With r²SCAN, we obtain for La2O6PdZn (P21/c) a vib. free energy (50 K) of 56 meV per atom, a vib. free energy (100 K) of 54 meV per atom, a vib. free energy (200 K) of 43 meV per atom, a vib. free energy (298 K) of 24 meV per atom, a vib. free energy (600 K) of -73 meV per atom and a vib. free energy (1000 K) of -259 meV per atom. With r²SCAN+U, we obtain for CrO10Si4Sr (P4/ncc) a vib. free energy (50 K) of 92 meV per atom, a vib. free energy (100 K) of 90 meV per atom, a vib. free energy (200 K) of 82 meV per atom, a vib. free energy (298 K) of 67 meV per atom, a vib. free energy (600 K) of -8 meV per atom and a vib. free energy (1000 K) of -160 meV per atom. Calculations on Cu2Ga2STe3 (C2) with r²SCAN+rVV10 yield a vib. free energy (50 K) of 27 meV per atom, a vib. free energy (100 K) of 22 meV per atom, a vib. free energy (200 K) of 0.0 meV per atom, a vib. free energy (298 K) of -34 meV per atom, a vib. free energy (600 K) of -180 meV per atom and a vib. free energy (1000 K) of -433 meV per atom. Calculations on wurtzite InSb (P63mc) with r²SCAN+rVV10 yield a vib. free energy (50 K) of 20 meV per atom, a vib. free energy (100 K) of 13 meV per atom, a vib. free energy (200 K) of -16 meV per atom, a vib. free energy (298 K) of -56 meV per atom, a vib. free energy (600 K) of -222 meV per atom and a vib. free energy (1000 K) of -503 meV per atom. With r²SCAN+rVV10, we obtain for Ag2Te2S (C2/m) a vib. free energy (50 K) of 18 meV per atom, a vib. free energy (100 K) of 9 meV per atom, a vib. free energy (200 K) of -24 meV per atom, a vib. free energy (298 K) of -68 meV per atom, a vib. free energy (600 K) of -247 meV per atom and a vib. free energy (1000 K) of -545 meV per atom. With r²SCAN+rVV10, we obtain for AsRb3Se4 (Pnma) a vib. free energy (50 K) of 19 meV per atom, a vib. free energy (100 K) of 10 meV per atom, a vib. free energy (200 K) of -21 meV per atom, a vib. free energy (298 K) of -64 meV per atom, a vib. free energy (600 K) of -239 meV per atom and a vib. free energy (1000 K) of -530 meV per atom. With r²SCAN+rVV10, we obtain for AlCuP2S6 (R3) a vib. free energy (50 K) of 51 meV per atom, a vib. free energy (100 K) of 49 meV per atom, a vib. free energy (200 K) of 36 meV per atom, a vib. free energy (298 K) of 15 meV per atom, a vib. free energy (600 K) of -90 meV per atom and a vib. free energy (1000 K) of -285 meV per atom. With r²SCAN+rVV10, we obtain for DyTe2Tl (R-3m) a vib. free energy (50 K) of 13 meV per atom, a vib. free energy (100 K) of 3 meV per atom, a vib. free energy (200 K) of -32 meV per atom, a vib. free energy (298 K) of -79 meV per atom, a vib. free energy (600 K) of -269 meV per atom and a vib. free energy (1000 K) of -580 meV per atom. Calculations on O2Sc2Se (P63/mmc) with r²SCAN yield a vib. free energy (50 K) of 57 meV per atom, a vib. free energy (100 K) of 55 meV per atom, a vib. free energy (200 K) of 46 meV per atom, a vib. free energy (298 K) of 29 meV per atom, a vib. free energy (600 K) of -62 meV per atom and a vib. free energy (1000 K) of -240 meV per atom. Calculations on Br5K2Pr (Pnma) with r²SCAN+rVV10 yield a vib. free energy (50 K) of 17 meV per atom, a vib. free energy (100 K) of 10 meV per atom, a vib. free energy (200 K) of -21 meV per atom, a vib. free energy (298 K) of -62 meV per atom, a vib. free energy (600 K) of -235 meV per atom and a vib. free energy (1000 K) of -525 meV per atom. With r²SCAN, we obtain for Ca2LuO6Ru (P21/c) a vib. free energy (50 K) of 61 meV per atom, a vib. free energy (100 K) of 59 meV per atom, a vib. free energy (200 K) of 50 meV per atom, a vib. free energy (298 K) of 32 meV per atom, a vib. free energy (600 K) of -58 meV per atom and a vib. free energy (1000 K) of -234 meV per atom. Calculations on Sr2CuO2Cl (R-3m) with r²SCAN yield a vib. free energy (50 K) of 42 meV per atom, a vib. free energy (100 K) of 38 meV per atom, a vib. free energy (200 K) of 21 meV per atom, a vib. free energy (298 K) of -6 meV per atom, a vib. free energy (600 K) of -130 meV per atom and a vib. free energy (1000 K) of -352 meV per atom. Calculations on GeOZr3 (Cmcm) with r²SCAN yield a vib. free energy (50 K) of 40 meV per atom, a vib. free energy (100 K) of 38 meV per atom, a vib. free energy (200 K) of 24 meV per atom, a vib. free energy (298 K) of 1 meV per atom, a vib. free energy (600 K) of -113 meV per atom and a vib. free energy (1000 K) of -323 meV per atom. With r²SCAN, we obtain for BaGeNi (Pnma) a vib. free energy (50 K) of 24 meV per atom, a vib. free energy (100 K) of 18 meV per atom, a vib. free energy (200 K) of -8 meV per atom, a vib. free energy (298 K) of -45 meV per atom, a vib. free energy (600 K) of -202 meV per atom and a vib. free energy (1000 K) of -469 meV per atom. Calculations on O3SeZn (Pnma) with r²SCAN yield a vib. free energy (50 K) of 63 meV per atom, a vib. free energy (100 K) of 61 meV per atom, a vib. free energy (200 K) of 50 meV per atom, a vib. free energy (298 K) of 32 meV per atom, a vib. free energy (600 K) of -61 meV per atom and a vib. free energy (1000 K) of -240 meV per atom. Calculations on CrPTi (P-62m) with r²SCAN yield a vib. free energy (50 K) of 54 meV per atom, a vib. free energy (100 K) of 53 meV per atom, a vib. free energy (200 K) of 44 meV per atom, a vib. free energy (298 K) of 28 meV per atom, a vib. free energy (600 K) of -63 meV per atom and a vib. free energy (1000 K) of -241 meV per atom.